First-principles data

- Hf2CoNi6, (001) film, about 12 Å thick (on the ordered crystal's own axes), with Ru for the outermost Ni: TM density of states within about 0.2 eV of the Fermi level 1.056 states/eV per atom
- Ti2VC (titanium vanadium carbide) [P63/mmc, #194], (11-20)-oriented surface, thickness t = 4.4 Å: r2SCAN+rVV10 density of states within about 0.2 eV of the Fermi level 0.731 states/eV per atom
- Cu2GeSTe2(100) surface [Imm2, #44], thickness t = 6.2 Å: r²SCAN density of states within about 0.2 eV of the Fermi level 0.376 states/eV per atom
- Ca4IrZn [C2/c], (001) surface, 8.2 Å film: GAM density of states within about 0.2 eV of the Fermi level 0.823 states/eV per atom
- MgSc4AgZn2 [R-3m], (11-20) surface, 9.6 Å film: HSEsol density of states within about 0.2 eV of the Fermi level 0.735 states/eV per atom
- AuCu2 intermetallic [I41/amd, #141], (001)-oriented surface, thickness t = 17.2 Å: optB86b-vdW (remark: doubtful) density of states within about 0.2 eV of the Fermi level 0.359 states/eV per atom
- Ru2AuAl3 intermetallic [P4/mmm, #123], (110)-oriented surface, thickness t = 10.9 Å: LDA density of states within about 0.2 eV of the Fermi level 0.348 states/eV per atom
- VHf2NbC4 (vanadium hafnium niobium carbide) [C2/m, #12], (010)-oriented surface, thickness t = 4.7 Å: optB88-vdW density of states within about 0.2 eV of the Fermi level 0.542 states/eV per atom
- Sr3Al2Ge2 (strontium aluminum germanide) [Immm, #71], (010)-oriented surface, thickness t = 9.6 Å: GGA-PBEsol density of states within about 0.2 eV of the Fermi level 0.571 states/eV per atom
- B2 TmCd: HSE density of states within about 0.2 eV of the Fermi level 2.470 states/eV per atom, spin polarisation near the Fermi level -81.18 %, largest spin moment on one atom 1.559 μB
- IrB (iridium monoboride) [P4/nmm, #129]: HSE density of states within about 0.2 eV of the Fermi level 0.236 states/eV per atom, mean Fermi velocity 6.823 10⁵ m/s
- Ca6Mg2O (calcium magnesium oxide) [Fm-3m, #225], (111)-oriented surface, thickness t = 17.5 Å: r²SCAN density of states within about 0.2 eV of the Fermi level 0.835 states/eV per atom